First-principles data

1. Ti2NbTaSi4 [Pmmm]: GGA-PBE cell length a 3.577 Å, unit cell dimension b 4.551 Å, cell parameter along the c axis 7.538 Å
2. ordered Zr0.5Ti0.5Si2(010) surface [Amm2], thickness t = 7.2 Å: revPBE D(E) averaged from about 0.2 eV below to about 0.2 eV above EF 0.621 states/eV per atom
3. ScCuS2(11-20) surface [P3m1], thickness t = 7.4 Å: GGA-PBE (remark: doubtful: it includes the strain energy of another functional's geometry) specific surface energy 0.54 J/m²
4. GaAlN2 [Pmc21], Fe substituting for Ga, 1 in 8: RPBE cell spin magnetic moment 5 Bohr magnetons, largest local magnetic moment (spin contribution) 3.897 Bohr magnetons
5. WMo2S6 [Cm], two-dimensional crystal, 2 ML: HSE06@PBE (remark: doubtful) IP 5.49 eV
6. ordered Ge0.75Si0.25 [P3m1], neutral Ge vacancy defect (site 4 of 9), 36-atom host supercell, Ge-rich regime: SevenNet-0 (machine-learned potential) defect formation energy 1.35 eV
7. LuGaAl2O6 [R3]: PW91 (remark: doubtful: it includes the strain energy of another functional's geometry) formation energy referenced to the R32 phases of LuAlO3 and GaAlO3 -2.009 meV atom⁻¹
8. TiVO4(100) surface [Pmn21], thickness t = 8.7 Å: r²SCAN net magnetic moment μ 0.17 μB per atom